Calculated properties

[r²SCAN+rVV10] initially bare wurtzite ZnO(10-10), after adsorbing 4.5 H per nm², 1.34 nm² cell: n_bb,broken per simulation cell = 0.0
[r²SCAN+rVV10] α-AlF3 (01-12) surface with one additional AlF3 unit on it, reaction Al* + 3 F* + 2 HCl(g) → AlFCl2(g) + 2 HF(g) at the added Al atom (originally bonded to 5 F), 1.92 nm² cell (remark: this method missed its lab check on which materials etch): overall ΔE per removed atom = 3.95 eV
[PBE0-D3(BJ) on r²SCAN+rVV10 geometries] ordinary-density a-SiO2 constructed with a bond-switching algorithm, one triplet O2 molecule, at one cell's lowest site, centred 3.15 Å from the nearest atom of the undisturbed glass, closest contact O to O 3.14 Å (remark: not checked against measurements; the glass is a bond-switching model; the search can miss sites where the gas takes an electron or reacts): solution energy E_sol (gas-phase reference, negative = bound) = -0.23 eV
[HSE06 ΔSCF] amorphous HfO2 on amorphous Al2O3, Al atom (bonded to 3 O at 1.81 to 1.86 Å and 1 Hf at 2.99 Å; 1.6 Å from the defect's centre; 0.2 Å into the amorphous HfO2 from the interface) at an O vacancy (charge -1; spin moment 1 μB; 1.7 Å into the amorphous HfO2 from the interface) in a stack (remark: atoms' shifts narrowly missed their lab check; one small model of the interface; the mean of any spin-split line; includes a wider rearrangement of the stack; the frozen core made Al's shifts 12% off in test molecules): Al 2p chemical shift relative to the same atom in the absence of the defect = -1.84 eV
[PBEsol on r²SCAN geometries] boron nitride [F-43m], Si_N at the (111) intrinsic stacking fault, charge -1 (remark: not checked against measurements): dopant segregation energy at the site closest to the fault plane, taken from the side of the polar fault with the lower dopant energy, negative values meaning segregation is favored = -0.193 eV
[PBEsol + Landauer transport] Σ11 (113) twin boundary in B20 CoSi (remark: the same calculation in r2SCAN missed its lab check on pure metals' clean boundaries; sensitive to the cell, as the crystal has few channels; its magnetic state is unsure): specific resistance for spin-up electrons = 67.1 fΩ m², spin-down RA product = 67.1 fΩ m²
[HSE06 on r²SCAN geometries] reduced-density amorphous InGaZnO4 (ρ = 5.53 g cm⁻³), In atom (neighbours O at 2.06, 2.08, 2.12, 2.21, 2.34 and 2.44 Å; nearest metal Ga at 3.06 Å; 2.89 Å from the defect) at interstitial H (charge 0; as H on metal; nearest metals Zn at 1.8 Å, In at 2.4 Å, Zn at 2.5 Å, In at 2.9 Å and Ga at 3.2 Å) (remark: a learned potential made the glass; this method's Ga and In couplings were 30 to 70% too small in two measured radicals; the isotropic part lacks core polarization; this form is never the stable one in HSE06): isotropic hyperfine constant A_iso of ¹¹⁵In = -25.2 MHz, principal hyperfine parameter A_ii of ¹¹⁵In (smallest in magnitude) = -24.5 MHz, ¹¹⁵In hyperfine coupling tensor principal component (intermediate in magnitude) = -24.8 MHz, largest-magnitude principal value of the ¹¹⁵In hyperfine tensor = -26.3 MHz
[r²SCAN+rVV10] single Ta atom on freestanding pristine monolayer GaSe (remark: not checked against measurements; the highest hop lies on one face, not in the crossing; a lower state that displaces an atom of the sheet isn't counted): penetration barrier through the sheet from the most stable site = 3.22 eV
[r2SCAN] beta-trisilicon tetranitride [P63/m], boron atom occupying a silicon lattice site adjacent to antisite silicon on the nitrogen sublattice, charge +1, C1 symmetry, atom: the defect's B, with 3 N and 1 Si as neighbours: single-atom spring constant k_max along the stiffest direction with all other atoms clamped = 30.5 eV/Å², on-site IFC (intermediate axis, other atoms fixed) = 27.2 eV/Å², smallest eigenvalue of the on-site force-constant matrix with all other atoms held fixed = 12.5 eV/Å²
[r²SCAN + a Boltzmann size-effect model] elemental rhodium [Fm-3m], (001) top surface, current along [110], single crystal with fully diffuse surfaces (remark: not checked against measurements): ρ(295 K) of a square wire, w = h = 5 nm = 9.96 μΩ cm, ρ(295 K) of a square wire, w = h = 10 nm = 7.27 μΩ cm, ρ(295 K) of a square wire, w = h = 20 nm = 5.86 μΩ cm
[rev-vdW-DF2//r²SCAN+rVV10] copper (100) surface, bare before adsorption, with 23.7 × 10¹⁴ O atoms/cm² adsorbed, reaction O(g) → O(surface), 1.01 nm² cell (remark: r2SCAN+rVV10 missed its lab check; a rebuilt layer, which a real surface needn't reach; its electronic state is in doubt; r2SCAN+rVV10's magnetism here may be an artefact): average reaction energy from zero to this coverage = -4.47 eV
[r2SCAN] an extra Cl atom in amorphous Ti42Si8N50, in one cell, at the most stable site, with nearby atoms Ti 2.44, Ti 2.55, Ti 2.62, Ti 2.75 Å away, without zero-point energy (remark: not checked against measurements; a site's energy may be too low, if the glass itself settled; a most stable site has a host atom moved to another place, and a lower one may have been missed; a learned potential made the glass): solution energy E_sol at the lowest-energy site (per atom, referenced to Cl2 gas) = -2.26 eV